Calculated properties

| crystal | symmetry | case | method | remark | result |
|---|---|---|---|---|---|
| clean (110) surface of tungsten | - | bis(ethylbenzene)molybdenum adsorbed on a full inhibitor layer of butanal (bound by butanal → C4H7O* + ½ H2; 4.0 per nm²), less one molecule per cell,, 1.48 nm² supercell | rev-vdW-DF2//r2SCAN+rVV10 | not checked against measurements | molecular E_ads, negative for exothermic adsorption -0.88 eV |
| gas-phase reaction AlH2I → AlH2 + I | - | - | a collision-limit estimate on PBE0-D3(BJ) with Lindemann falloff | not checked against measurements | log10(k_max / s⁻¹) at 300 °C in 100 Pa N₂, with k_max an upper bound on the rate constant -19.1 |
| substitutional Sb at the Al site 2.2 Å below the Al/Ir-terminated IrAl(110) surface | - | - | RPBE on rescaled rev-vdW-DF2 geometries | the same calculation in rev-vdW-DF2 missed its lab check on pure metals | Sb-on-Al defect formation energy E_f (chemical potentials: gas-phase SbH₃ − 3/2 H₂ for Sb, elemental solid for Al) 1.99 eV; energy change on moving the impurity to this site from an equivalent site 4.4 Å below the surface -0.72 eV |
| Al3Sc | Pm-3m | Mn migration by the vacancy mechanism, on Al's site, paired with a vacancy of Al | optB86b-vdW on r2SCAN geometries | not checked against measurements; activation energies built on it missed their lab check | migration energy for three-dimensional diffusion 1.25 eV; energy of the highest solute–vacancy exchange transition state above the lowest-energy solute–vacancy pair 1.25 eV |
| pristine (0001) facet of Co | - | ordered monolayer of the phosphonic acid C6H7O3P (R-PO(OH)2 → RPO3* + H2, R = phenyl), molecules packed at 3.81 per nm², 2 to a cell | r2SCAN+rVV10 on rev-vdW-DF2 geometries | not checked against measurements | reaction energy per molecule relative to the uncoated surface and gas-phase molecules (negative = favorable) -1.74 eV; work function of the bare surface 5.11 eV |
| reaction Mo(C6H6)2* + O* → Mo(cyclo[CCHCHCHCHCH])(C6H6)* + OH* on Mo(110) precovered with 9.1 O per nm² | - | surface cell area 1.75 nm² | RPBE//rev-vdW-DF2 | the barrier may be far too high, as the path may not begin at the reactant's lowest pose | activation energy relative to the separately adsorbed reactants 1.78 eV |
| neutral Ni atom interacting with a neutral Sn atom in vacuum | - | lowest-lying state found, classical elastic scattering, repulsive part of the interaction, vs. relative kinetic energy | scalar-relativistic CCSD(T) | not checked against measurements; a point of its curve is missing | σm at 100 eV 4.34 Å²; σm at 300 eV 2.78 Å² |
| orthorhombic LaPt | Cmcm, orthorhombic | r2SCAN cell and atomic positions, with b > c > a | r2SCAN | - | average Fermi velocity 6.39 ×10⁵ m/s |
| a-Al₂O₃ with an OH site density of 7.2 sites/nm² | - | reaction Mo(C6H6)2 → Mo(C6H6)* + C6H6, 1.11 nm² supercell | HSE06-D3(BJ)//r2SCAN+rVV10 | r2SCAN+rVV10 missed its lab check on barriers; a higher saddle may lie on the way; a lower path may exist; one patch of a glass that a learned potential made; the slab has a lower form | activation energy from the adsorbed state 1.85 eV |
| isolated Mo adatom on Cu(100) whose top layer contains Al at a fraction of 1/4 | - | - | r2SCAN+rVV10 | this method missed its lab check on metal adatoms; the added element's arrangement is assumed | adatom adsorption energy, E_ads = E(slab+atom) − E(slab) − E(atom) -2.707 eV |
| 4H-SiC(0001̄) with H on all other sites | - | reaction SiH3* → SiH2* + H* (decomposition of an adsorbed fragment; the group's H moves to a surface C atom that is two bonds from its site) at two neighbouring top atoms (C-SiH3 and bare C), 0.98 nm² surface cell | ωB97M-V//r2SCAN+rVV10 with a CCSD(T) cluster correction | not checked against measurements | reaction energy (negative = exothermic) -0.53 eV |
| clean (0001) surface of ruthenium | - | HfI4 adsorbed on a full inhibitor layer of acetic acid (bound by AcOH → C2H3O2* + ½ H2; 7.6 per nm²), 1.57 nm² supercell, gas pressure 10 Pa | transition-state theory on rev-vdW-DF2//r2SCAN+rVV10 | not checked against measurements; with estimated vibrations | log10 of the fractional coverage of physisorbed or chemisorbed intact molecules in equilibrium with the gas at 250 °C, not counting reactions -10.9 |
| cubic hafnium(III) nitride | Fm3̄m, cubic | Si diffusion via vacancies, at a Hf lattice site with a paired Hf vacancy, rich limits bounded by the pure elements or by spontaneously forming vacancies, no competing compounds included | r2SCAN | this method missed its lab check; diffusion in real samples may be far faster | diffusion activation energy at the equilibrium vacancy concentration under Hf-rich conditions 4.48 eV; diffusion activation energy at the equilibrium vacancy concentration under N-rich conditions 3.59 eV |
| amorphous In-Ga-Zn oxide (In:Ga:Zn = 1:3:2) | - | O atom (neighbours Ga at 1.81 Å (which has 4 O), Zn at 1.98 Å (4 O), Ga at 2.04 Å (5 O); 2.53 Å from the defect) at interstitial H (charge -1; as H on metal; nearest metals Zn at 1.7 Å, Zn at 1.7 Å, Zn at 2.4 Å, Zn at 3.1 Å and In at 3.1 Å) | LAK ΔSCF on r2SCAN geometries | not checked against measurements; a learned potential made the glass; usually not the lowest form at this charge; without the cell's charged background, about 0.2 eV higher per unit of positive charge | ΔEB(O 1s) with respect to the pristine-film O average -0.05 eV |
| O₂ on Ir(211) | - | - | detailed balance with unit sticking on RPBE//rev-vdW-DF2 | the same calculation in rev-vdW-DF2 missed its lab check on binding energies | log10(kd/s⁻¹) for desorption at 200 °C -4.0; log10(kd/s⁻¹) for desorption at 300 °C -0.4; log10(kd/s⁻¹) for desorption at 400 °C 2.0 |
| Pb2ZrTiO6 | R3m | interstitial Mo, in the growth that favours it most, with chemical potentials relative to the elements of -1.9 eV for Mo | r2SCAN with HSE06 band edges | a lower state may be missing; an unsure finite-size correction; not checked against measurements | defect formation energy at the valence band maximum (q = +6) -7.45 eV |
| monoclinic hafnium(IV) oxide | - | Ta-on-Hf substitution, charge -1, spin 1, about C1 symmetry, nucleus: O with 3 Hf at 2.13 to 2.23 Å and 1 Ta at 2.21 Å, 2.21 Å from the atom with the most spin | HSE06 | - | isotropic hyperfine parameter a for ¹⁷O 1.96 MHz; b(¹⁷O) in A∥ = a + 2b -2.08 MHz; e²qQ/h for ¹⁷O -0.99 MHz; quadrupolar asymmetry parameter ηQ 0.14; atomic spin population (Voronoi partitioning) 0.078 electrons; net s-electron spin within the atom's projector augmented-wave sphere -0.001 electrons |
| N_Si defect 3.0 Å beneath the Co/Si-terminated (100) surface of CoSi | - | nitrogen relaxes away from the ideal site | r2SCAN+rVV10 on rescaled rev-vdW-DF2 geometries | the same calculation in rev-vdW-DF2 missed its lab check on pure metals; the slab may have a lower magnetic state; the clean slab may be magnetic; run without spin, though it may be magnetic | N-on-Si defect formation energy E_f (chemical potentials: gas-phase NH₃ − 3/2 H₂ for N, elemental solid for Si) 4.33 eV |
| amorphous SiO2 with 4.1 OH per nm² | - | tricarbonyl(trimethylenemethane)ruthenium adsorbed on a full inhibitor layer of HCOOH (bound by HCOOH + OH* → CHO2* + H2O; 4.1 per nm²), 1.45 nm² cell | transition-state theory on r2SCAN+rVV10 | not checked against measurements; one patch of a glass that a learned potential made; the slab has a lower form; with estimated vibrations | base-10 logarithm of the rate constant for desorption of the intact molecule in s⁻¹ at 150 °C 12.5 |
| amorphous HfO2 between W(110) electrodes with 6.2 more O per nm² | - | O atom (bonded to 3 W at 2.09 to 2.15 Å and 1 Hf at 2.25 Å; 1.4 Å outside the electrode's outer plane) in a stack | r2SCAN ΔSCF | atoms' shifts narrowly missed their lab check; one small model of the interface; the stack has a lower, rebuilt form; the shift's zero is unsure by a few tenths of an eV | O 1s XPS chemical shift referenced to the average binding energy of amorphous HfO₂ sites 3 to 5.5 Å from the metal 0.02 eV |
| the gas-phase reaction SnMe3(SiCl3) → SnMe3 + SiCl3 | - | - | r2SCAN-D4//PBE0-D3(BJ) | - | BDE at 298 K 266.4 kJ/mol |
| Nb3Be2 | P4/mbm | - | LAK | not checked against measurements | spin-summed Fermi surface area 32.4 Å⁻²; average Fermi velocity 3.92 ×10⁵ m/s; electronic density of states at the Fermi energy, N(EF) 0.803 states/(eV atom) |
| amorphous Ga-Zn-O with Ga:Zn = 1:1 | - | Ga atom (bonded to 4 O; 2.51 Å from the defect) at an O vacancy holding one H (charge +1; as H on metal; the missing O was bonded to 2 Ga and 2 Zn; nearest metals Ga at 1.8 Å, Zn at 2.0 Å, Ga at 2.5 Å, Zn at 2.7 Å and Zn at 2.9 Å) | HSE06 on r2SCAN geometries | such values missed their lab check; a learned potential made the glass | C_Q(⁷¹Ga) 16.9 MHz |
| layered hexagonal Al₀.₆₇Sc₀.₃₃N doped with 8.33 cat% Ga, held flat | - | εxx = εyy = +1% referred to the wurtzite phase's (0001) plane, one SQS realization, Al₂₈Sc₁₆Ga₄N₄₈ | r2SCAN+rVV10 | - | average Bader charge of Al 2.52 e; average Bader charge of Sc 1.86 e; average Bader charge of Ga 1.68 e; average Bader charge of N -2.23 e |